Computed values

According to r²SCAN, Al2O3 (C2/m) has a crystallographic density Dx of 3.15 g/cm^3, a decomposition energy ΔEd (compound minus competing phases) of 57 meV per atom and a cohesive energy of the solid of 6.39 eV per atom. When Al2O3 (phase not stated) is measured, the density is 4 g/cm³ (fiber) and the cohesive energy is 6.428 eV per atom.
According to r2SCAN+rVV10, zinc-blende AlAs (F-43m) has a crystallographic density Dx of 3.72 g/cm^3, a decomposition energy ΔEd (compound minus competing phases) of -608 meV per atom and a cohesive energy of the solid of 4.01 eV per atom. Experimentally, it has a density of 3.73 g/cm³ (300 K) and a cohesive energy of 3.78 eV per atom.
According to r²SCAN, NbLiN₂ (Pnma, no. 62) has a crystallographic density Dx of 4.50 g/cm^3 and a cohesive energy of the solid of 5.54 eV per atom.
According to r²SCAN, Ti₄ScN₅ (I4/m, no. 87) has a crystallographic density Dx of 5.19 g/cm^3, a decomposition energy ΔEd (compound minus competing phases) of 16 meV per atom, a cohesive energy of the solid of 6.65 eV per atom and an electronic density of states at the Fermi level N(EF) of 0.40 per eV per atom.
According to r²SCAN, Zr₂As₃Se (P4mm, no. 99) has a crystallographic density Dx of 6.89 g/cm^3, a decomposition energy ΔEd (compound minus competing phases) of 37 meV per atom, a cohesive energy of the solid of 4.83 eV per atom and an electronic density of states at the Fermi level N(EF) of 0.20 per eV per atom.
According to r²SCAN, WNb₂TiSr₄O₁₂ (I4/mmm, no. 139) has a crystallographic density Dx of 6.26 g/cm^3, a decomposition energy ΔEd (compound minus competing phases) of 67 meV per atom, a cohesive energy of the solid of 6.41 eV per atom and an electronic density of states at the Fermi level N(EF) of 0.20 per eV per atom.
According to r2SCAN+rVV10, CsCdAs (P63/mmc) has a crystallographic density Dx of 5.17 g/cm^3, a decomposition energy ΔEd (compound minus competing phases) of 42 meV per atom and a cohesive energy of the solid of 2.25 eV per atom.
At the r2SCAN+rVV10 level, NbSr₂O₄ (I4/mmm, no. 139) shows a crystallographic density Dx of 5.44 g/cm^3, a decomposition energy ΔEd (compound minus competing phases) of 22 meV per atom, a cohesive energy of the solid of 6.25 eV per atom and an electronic density of states at the Fermi level N(EF) of 0.23 per eV per atom.
At the r2SCAN+rVV10 level, Ga₂Cu₂Te₃Se (C2, no. 5) shows a crystallographic density Dx of 5.93 g/cm^3, a decomposition energy ΔEd (compound minus competing phases) of 12 meV per atom and a cohesive energy of the solid of 3.44 eV per atom.
At the r2SCAN+rVV10 level, o-SiP₂ (Pnma, no. 62) shows a crystallographic density Dx of 2.42 g/cm^3 and a cohesive energy of the solid of 4.12 eV per atom.
According to r2SCAN+rVV10, orthorhombic CdP₂ has a crystallographic density Dx of 4.18 g/cm^3, a decomposition energy ΔEd (compound minus competing phases) of -29 meV per atom and a cohesive energy of the solid of 2.98 eV per atom. In the lab, it shows a density of 4.19 g/cm³ (α, single crystal, directly measured density).
At the r²SCAN level, Au₃Cu₂K (P6/mmm, no. 191) shows a crystallographic density Dx of 10.97 g/cm^3, a decomposition energy ΔEd (compound minus competing phases) of 45 meV per atom, a cohesive energy of the solid of 3.30 eV per atom and an electronic density of states at the Fermi level N(EF) of 0.27 per eV per atom.
At the r2SCAN+rVV10 level, Ga₂HgSiSb₄ (I4̄2m, no. 121) shows a crystallographic density Dx of 6.10 g/cm^3, a decomposition energy ΔEd (compound minus competing phases) of 68 meV per atom and a cohesive energy of the solid of 2.89 eV per atom.
At the LDA level, LiO₂ (R3̄m, no. 166) shows a crystallographic density Dx of 2.60 g/cm^3, a decomposition energy ΔEd (compound minus competing phases) of 12 meV per atom and an electronic density of states at the Fermi level N(EF) of 0.31 per eV per atom.
According to r²SCAN, HfAlMn₂SiN₅ (P2₁, no. 4) has a crystallographic density Dx of 5.82 g/cm^3, a decomposition energy ΔEd (compound minus competing phases) of 82 meV per atom and a cohesive energy of the solid of 5.70 eV per atom.
According to r²SCAN, SiBO₃ (R3, no. 146) has a crystallographic density Dx of 2.19 g/cm^3, a decomposition energy ΔEd (compound minus competing phases) of 153 meV per atom and a cohesive energy of the solid of 6.40 eV per atom.
According to r²SCAN, Tl3TaO4 (I-43m) has a crystallographic density Dx of 8.78 g/cm^3 and a decomposition energy ΔEd (compound minus competing phases) of 152 meV per atom.
At the vdW-DF-cx level, Ge5P12Se5 (Pm) shows a crystallographic density Dx of 4.19 g/cm^3 and a decomposition energy ΔEd (compound minus competing phases) of 17 meV per atom.
At the r2SCAN+rVV10 level, NF₇C (Pc, no. 7) shows a crystallographic density Dx of 2.29 g/cm^3, a decomposition energy ΔEd (compound minus competing phases) of 4 meV per atom and a cohesive energy of the solid of 3.42 eV per atom.
According to r²SCAN, BeMgSiO₄ (Cmcm, no. 63) has a crystallographic density Dx of 3.31 g/cm^3, a decomposition energy ΔEd (compound minus competing phases) of 78 meV per atom and a cohesive energy of the solid of 6.03 eV per atom.
At the r²SCAN level, Mo₂Ge (I4/mcm, no. 140) shows a crystallographic density Dx of 9.57 g/cm^3, a decomposition energy ΔEd (compound minus competing phases) of 201 meV per atom, a cohesive energy of the solid of 5.00 eV per atom and an electronic density of states at the Fermi level N(EF) of 0.82 per eV per atom.
According to r²SCAN, AuPd₄La (F4̄3m, no. 216) has a crystallographic density Dx of 11.52 g/cm^3, a decomposition energy ΔEd (compound minus competing phases) of 28 meV per atom, a cohesive energy of the solid of 4.58 eV per atom and an electronic density of states at the Fermi level N(EF) of 0.53 per eV per atom.
According to r²SCAN, AlBO₃ (P6₃22, no. 182) has a crystallographic density Dx of 3.53 g/cm^3, a decomposition energy ΔEd (compound minus competing phases) of 102 meV per atom and a cohesive energy of the solid of 6.52 eV per atom.
According to r²SCAN, W₃O₈ (Cmmm, no. 65) has a crystallographic density Dx of 7.66 g/cm^3, a decomposition energy ΔEd (compound minus competing phases) of 35 meV per atom, a cohesive energy of the solid of 6.49 eV per atom and an electronic density of states at the Fermi level N(EF) of 0.26 per eV per atom.